First-principles data

| Formula | System | Theory | Remark | Formation energy at the VBM for charge state +1 [eV] | Formation energy at the VBM for charge state 0 [eV] |
|---|---|---|---|---|---|
| rock-salt CdO | F atom occupying an O lattice site (F_O), growth conditions giving the lowest defect formation energy | r2SCAN with HSE06 band edges | Its formation energy is below zero at every Fermi level, so either the crystal takes up this defect in bulk, or a competing phase that would limit it isn't listed | -1.89 | -0.99 |